Q: What does DD-PBE0 on HSE06 geometries give for a Mg_Ga-O_P pair in zinc-blende gallium phosphide (charge -1, spin 1/2, about Cs symmetry, nucleus: Ga with 4 P at 2.35 to 2.36 Å, 3.87 Å from the atom with the most spin, mean of 2 alike) (remark: the isotropic part lacks core polarization)?
A: The isotropic ⁶⁹Ga hyperfine coupling a is 144 MHz and the axial ⁶⁹Ga hyperfine coupling b (A∥ = a + 2b) is 5.98 MHz.

Task: estimate the DD-PBE0 on HSE06 geometries result for the Wᵢ defect in zinc-blende gallium arsenide (space group #216) (charge +3, spin 3/2, about Td symmetry, nucleus: Ga with 4 As at 2.44 to 2.47 Å, 6.23 Å from the atom with the most spin, mean of 12 alike) (remark: the isotropic part lacks core polarization).
Answer: isotropic ⁶⁹Ga hyperfine coupling a 1.83 MHz and axial ⁶⁹Ga hyperfine coupling b (A∥ = a + 2b) 0.18 MHz

Q: What does DD-PBE0 on HSE06 geometries give for the Sr_Ga defect in beta-gallium(III) oxide (space group #12) (charge 0, spin 1/2, on the Ga site with 6 O at a mean 2.00 Å, about C1 symmetry, nucleus: Ga with 6 O at 1.93 to 2.06 Å, 4.1 Å from the atom with the most spin) (remark: a lower, rearranged state exists; the isotropic part lacks core polarization)?
A: The isotropic ⁶⁹Ga hyperfine coupling a is -28.0 MHz and the axial ⁶⁹Ga hyperfine coupling b (A∥ = a + 2b) is 1.98 MHz.

Task: estimate the r²SCAN on HSE06 geometries result for Mn on Ga's site next to interstitial N in wurtzite GaN (space group P63mc) (charge +1, spin 2, about Cs symmetry, nucleus: Ga with 4 N at 1.90 to 2.01 Å, 3.44 Å from the atom with the most spin, mean of 2 alike) (remark: a state with opposed spins is lower; not HSE06's ground state; the isotropic part lacks core polarization; in a test radical the isotropic part was over 25% off the all-electron value).
Answer: isotropic ⁶⁹Ga hyperfine coupling a 17.8 MHz and axial ⁶⁹Ga hyperfine coupling b (A∥ = a + 2b) 5.21 MHz

Task: estimate the PBEsol on HSE06 geometries result for a Ga_Al-V_Al pair in wurtzite aluminum nitride (charge -1, spin 1, about C1 symmetry, nucleus: Ga with 4 N at 1.91 to 1.95 Å, part of the defect, 3.78 Å from the atom with the most spin) (remark: the isotropic part lacks core polarization).
Answer: isotropic ⁶⁹Ga hyperfine coupling a -36.6 MHz and axial ⁶⁹Ga hyperfine coupling b (A∥ = a + 2b) 1.58 MHz

Q: What does PBEsol on HSE06 geometries give for a Ga_Al-V_Al pair in sapphire (aluminum oxide) (charge -1, spin 1, about C1 symmetry, nucleus: Ga with 6 O at 1.81 to 2.19 Å, part of the defect, 6.56 Å from the atom with the most spin) (remark: the isotropic part lacks core polarization)?
A: The isotropic ⁶⁹Ga hyperfine coupling a is -4.57 MHz and the axial ⁶⁹Ga hyperfine coupling b (A∥ = a + 2b) is 0.48 MHz.